First-principles data

- Ba2MgRh4Sb3 (space group P-4m2): r2SCAN average Bader charge of Ba 1.24 e, average Bader charge of Mg 1.50 e, average Bader charge of Rh -0.92 e, average Bader charge of Sb -0.10 e
- AlCr4Hf (space group F-43m): r2SCAN average Bader charge of Hf 1.17 e, average Bader charge of Cr -0.36 e, average Bader charge of Al 0.27 e
- NbO4V (space group I41/a): r2SCAN+U average Bader charge of Nb 2.85 e, average Bader charge of V 2.00 e, average Bader charge of O -1.21 e
- BrCu2Te (space group P4mm): r2SCAN+rVV10 average Bader charge of Cu 0.31 e, average Bader charge of Te -0.11 e, average Bader charge of Br -0.50 e
- Zr4CoAl (space group P4/mcc): r2SCAN average Bader charge of Zr 0.78 e, average Bader charge of Co -1.84 e, average Bader charge of Al -1.26 e
- YRhZnGe2 (space group I-4m2): r2SCAN average Bader charge of Y 1.69 e, average Bader charge of Rh -0.79 e, average Bader charge of Zn 0.31 e, average Bader charge of Ge -0.61 e
- TaTi3 (space group Imm2): r2SCAN average Bader charge of Ti 0.53 e, average Bader charge of Ta -1.59 e
- PaPu3S8Tl3 (space group R-3m): r2SCAN+rVV10 average Bader charge of Tl 0.61 e, average Bader charge of Pa 2.24 e, average Bader charge of Pu 1.80 e, average Bader charge of S -1.18 e
- Rh5VZn2 (space group I4/mmm): r2SCAN average Bader charge of V 1.31 e, average Bader charge of Rh -0.41 e, average Bader charge of Zn 0.38 e
- IrPtSb4 (space group P21/c): r2SCAN average Bader charge of Ir -0.88 e, average Bader charge of Pt -0.88 e, average Bader charge of Sb 0.44 e
- CsCaHCl2 (space group P4/mmm): r2SCAN+rVV10 average Bader charge of Cs 0.85 e, average Bader charge of Ca 1.57 e, average Bader charge of H -0.75 e, average Bader charge of Cl -0.84 e
- Hf2Ni3Zn (space group P4mm): r2SCAN average Bader charge of Hf 1.49 e, average Bader charge of Ni -0.87 e, average Bader charge of Zn -0.39 e
- ScMn2B4 (space group Immm): r2SCAN average Bader charge of Sc 1.56 e, average Bader charge of Mn 0.72 e, average Bader charge of B -0.75 e
- PbSe3Sn2 (space group P-3m1): r2SCAN+rVV10 average Bader charge of Pb 0.90 e, average Bader charge of Sn 0.93 e, average Bader charge of Se -0.92 e
- Ge6Mg4Pt7 (space group Im-3m): r2SCAN average Bader charge of Mg 1.66 e, average Bader charge of Pt -1.11 e, average Bader charge of Ge 0.19 e
- K2SO3 (potassium sulfite) (space group P-3m1): r2SCAN average Bader charge of K 0.87 e, average Bader charge of S 2.57 e, average Bader charge of O -1.44 e
- Cu2Li7N3 (space group R-3m): r2SCAN average Bader charge of Li 0.85 e, average Bader charge of Cu 0.11 e, average Bader charge of N -2.06 e
- CoMnNd2O6 (space group P21/c): r2SCAN+U average Bader charge of Nd 2.22 e, average Bader charge of Co 1.41 e, average Bader charge of Mn 1.97 e, average Bader charge of O -1.30 e
- TiTa2Al2 (space group P4/mbm): r2SCAN average Bader charge of Ti 1.17 e, average Bader charge of Ta -0.31 e
- Bi2SiY5 (space group Pnma): r2SCAN+rVV10 average Bader charge of Y 1.30 e, average Bader charge of Si -2.56 e, average Bader charge of Bi -1.97 e
- L12 LaPd3: r2SCAN average Bader charge of La 1.47 e, average Bader charge of Pd -0.49 e
- Ba6InSn2 (space group Immm): r2SCAN average Bader charge of Ba 0.99 e, average Bader charge of In -1.98 e, average Bader charge of Sn -1.75 e
- Fe3Zn (space group Cmmm): r2SCAN average Bader charge of Fe 0.03 e, average Bader charge of Zn -0.10 e
- TbPtSb (space group F-43m): r2SCAN average Bader charge of Tb 1.65 e, average Bader charge of Pt -1.41 e, average Bader charge of Sb -0.24 e